Computed values

Al3Ir (#194), isolated [2-1-10] wire in vacuum, 1.35 nm in diameter,, periodic Al30Ir10 cell of 40 atoms, current parallel to the wire, at 300 K; RPBE on rescaled r2SCAN geometries (remark: not checked against measurements); Sharvin conductance at a Fermi-level offset of -0.2 eV: 9.06 G₀; Sharvin conductance at a Fermi-level offset of -0.1 eV: 9.45 G₀; Sharvin conductance at a Fermi-level offset of +0.1 eV: 7.52 G₀; Sharvin conductance at a Fermi-level offset of +0.2 eV: 8.37 G₀
Al3Hf (I4/mmm), free-standing 0.97 nm diameter [110] nanowire, D022 structure, 24 atoms per repeat, as Al18Hf6, 300 K, current along the wire; DFT-r2SCAN (remark: not checked against measurements); Sharvin conductance at a Fermi-level offset of -0.2 eV: 2.57 G₀; Sharvin conductance at a Fermi-level offset of -0.1 eV: 4.00 G₀; Sharvin conductance at a Fermi-level offset of +0.1 eV: 4.94 G₀; Sharvin conductance at a Fermi-level offset of +0.2 eV: 4.23 G₀
Pd2Al3 (#164), isolated [2-1-10] wire in vacuum, 1.2 nm in diameter,, periodic Al18Pd12 cell of 30 atoms, current parallel to the wire, at 300 K; PBEsol on rescaled r2SCAN geometries (remark: not checked against measurements); Sharvin conductance at a Fermi-level offset of -0.2 eV: 7.70 G₀; Sharvin conductance at a Fermi-level offset of -0.1 eV: 6.72 G₀; Sharvin conductance at a Fermi-level offset of +0.1 eV: 7.72 G₀; Sharvin conductance at a Fermi-level offset of +0.2 eV: 7.61 G₀
ScAl (#221), isolated [111] wire in vacuum, 1 nm in diameter,, periodic Al12Sc12 cell of 24 atoms, current parallel to the wire, at 300 K; DFT-r2SCAN (remark: not checked against measurements; partly reconstructed from the ideal cut; magnetic here, unlike the bulk, perhaps spuriously); Sharvin conductance at a Fermi-level offset of -0.2 eV: 1.74 G₀; Sharvin conductance at a Fermi-level offset of -0.1 eV: 1.40 G₀; Sharvin conductance at a Fermi-level offset of +0.1 eV: 1.35 G₀; Sharvin conductance at a Fermi-level offset of +0.2 eV: 2.20 G₀
TaN (Fm-3m), free-standing 0.74 nm diameter [100] nanowire, 18 atoms per repeat, as Ta9N9, 300 K, current along the wire; PBEsol on rescaled r2SCAN geometries (remark: not checked against measurements); Sharvin conductance at a Fermi-level offset of -0.2 eV: 6.01 G₀; Sharvin conductance at a Fermi-level offset of -0.1 eV: 6.00 G₀; Sharvin conductance at a Fermi-level offset of +0.1 eV: 5.97 G₀; Sharvin conductance at a Fermi-level offset of +0.2 eV: 5.56 G₀
Al3Ti (titanium trialuminide) (#139), isolated [110] wire in vacuum, 0.86 nm in diameter,, tI8 D0₂₂ lattice, 20 atoms per period, as Al15Ti5, at 300 K, current parallel to the wire; PBEsol on rescaled r2SCAN geometries (remark: not checked against measurements); Sharvin conductance at a Fermi-level offset of -0.2 eV: 3.04 G₀; Sharvin conductance at a Fermi-level offset of -0.1 eV: 3.24 G₀; Sharvin conductance at a Fermi-level offset of +0.1 eV: 3.54 G₀; Sharvin conductance at a Fermi-level offset of +0.2 eV: 3.72 G₀
AuAl2 (purple gold) (#225), isolated [100] wire in vacuum, 0.59 nm in diameter,, periodic Al6Au3 cell of 9 atoms, current parallel to the wire, at 300 K; RPBE on rescaled r2SCAN geometries (remark: not checked against measurements; partly reconstructed from the ideal cut; run without spin, though it may be magnetic); ballistic conductance: 2.88 G₀; area-normalized ballistic conductance: 0.800 ×10¹⁵ S/m²; ballistic conductance per area normalized to the bulk value: 1.10; σ/σ_bulk (same constant τ): 0.525
Re (rhenium) (#194), isolated [0001] wire in vacuum, 0.46 nm in diameter,, longitudinal transport at 300 K, 5 atoms per period; PBEsol on rescaled r2SCAN geometries (remark: not checked against measurements; the relaxation wasn't fully converged; very sensitive to the Fermi level); ballistic conductance: 0.708 G₀; area-normalized ballistic conductance: 0.335 ×10¹⁵ S/m²; ballistic conductance per area normalized to the bulk value: 0.218; σ/σ_bulk (same constant τ): 0.0580; percentage of ballistic conductance carried by majority-spin electrons: 10 %